Simulation summary

hybrid DFT (HSE06) gives Hf2ZnN in R-3m a density of electronic states g(E) within roughly 0.2 eV on either side of the Fermi level of 0.287 states/eV per atom and a Fermi-surface average of vF of 6.107 10⁵ m/s.
DFT (r2SCAN) predicts that Al4P3As in P-4m2 (-1% biaxial strain in the (001) plane) has a unit-cell edge length a of 3.866 Å, a c of 11.15 Å, a volumetric mass density of 2.748 g/cm^3, a mean NN distance of 2.376 Å, a shortest bond length from P to its first coordination sphere of 2.369 Å and a d_max from P to its first coordination shell of 2.370 Å.
DFT (r2SCAN) predicts that LiNa2BN2 in I4/mmm, No. 139 has a volumetric mass density of 1.908 g/cm^3, a mean NN distance of 1.909 Å, a unit-cell edge length a of 3.837 Å, a c of 10.85 Å and a mean distance d_avg of the 20 nearest atoms from the Li site of 3.082 Å.
DFT (r2SCAN) gives Zr2Zn3Ge in Pmm2 a volumetric mass density of 7.356 g/cm^3, a mean NN distance of 2.589 Å, a unit-cell edge length a of 3.280 Å, a cell length b of 4.240 Å, a c of 7.325 Å and a mean distance d_avg of the 3 nearest atoms from the Ge site of 2.481 Å.